Computed values

* V_Si near the polar-face nitrided SiO2–4H-SiC interface, 3.8 Å into the 4H-SiC from interface 2, the C face, (000-1), of 4H-SiC against nitrided SiO2, at a site bonded to 4 C: r2SCAN (remark: one site in one model; the defect moves or rebonds away from this site; its rebonding leaves an atom further out short of a bond; the same calculation in HSE06 missed its lab check) ε(+2/+1) − E_VBM, 4H-SiC 0.84 eV, ε(+1/-1) − E_VBM, 4H-SiC 1.45 eV